KFeCl$_3$ (space group #12); hybrid DFT (HSE06); calculated smallest valence-to-conduction band separation at the same k-point 3.84 eV
ScInTe$_3$ (space group #36); GW (G0W0 from r2SCAN); calculated smallest valence-to-conduction band separation at the same k-point 1.57 eV; quasiparticle renormalization factor Z at the VBM 0.76; QP weight at the CBM 0.74; calculated band gap with SOC 1.22 eV; calculated direct band gap with SOC 1.32 eV
KSr$_2$UO$_5$ (space group #71); hybrid DFT (HSE06); calculated smallest valence-to-conduction band separation at the same k-point 3.61 eV
CsFeO$_4$ (space group #62); r2SCAN+U; calculated smallest valence-to-conduction band separation at the same k-point 0.34 eV
AcH$_3$F$_6$ (space group #160); hybrid DFT (HSE06); calculated smallest valence-to-conduction band separation at the same k-point 9.48 eV; calculated band gap with SOC 9.49 eV; calculated direct band gap with SOC 9.49 eV
CaAl2Si2O8 (space group P21); hybrid DFT (HSE06); calculated smallest valence-to-conduction band separation at the same k-point 6.63 eV; calculated band gap with SOC 6.63 eV
KSn$_2$(PO$_4$)$_3$ (space group #167); hybrid DFT (HSE06); calculated smallest valence-to-conduction band separation at the same k-point 5.34 eV; calculated band gap with SOC 5.34 eV; calculated direct band gap with SOC 5.34 eV
BaSr$_2$I$_6$ (space group #12); hybrid DFT (HSE06); calculated smallest valence-to-conduction band separation at the same k-point 4.54 eV; calculated band gap with SOC 4.18 eV; calculated direct band gap with SOC 4.28 eV
vacancy-ordered double perovskite Cs$_2$RuBr$_6$; hybrid DFT (HSE06); calculated smallest valence-to-conduction band separation at the same k-point 1.59 eV
Cd$_3$Tl$_2$Sb$_3$ (space group #12); hybrid DFT (HSE06); calculated smallest valence-to-conduction band separation at the same k-point 0.60 eV; calculated band gap with SOC 0.17 eV; calculated direct band gap with SOC 0.43 eV
Fr5NbO4F2 (space group Amm2); hybrid DFT (HSE06); calculated smallest valence-to-conduction band separation at the same k-point 4.54 eV; calculated band gap with SOC 4.48 eV; calculated direct band gap with SOC 4.48 eV
GdAgSeS (space group #4); hybrid DFT (HSE06); calculated smallest valence-to-conduction band separation at the same k-point 1.94 eV
K$_2$FeGeTe$_4$ (space group #121); r2SCAN+rVV10; calculated smallest valence-to-conduction band separation at the same k-point 0.50 eV; calculated band gap with SOC 0.23 eV
Na3AgF7 (space group Cm); hybrid DFT (HSE06); calculated smallest valence-to-conduction band separation at the same k-point 1.22 eV
CsRbNaAs (space group P63mc); hybrid DFT (HSE06); calculated smallest valence-to-conduction band separation at the same k-point 0.82 eV; calculated band gap with SOC 0.75 eV
NaCaTmBr$_6$ (space group #163); hybrid DFT (HSE06) (remark: 4f levels left out); calculated smallest valence-to-conduction band separation at the same k-point 5.59 eV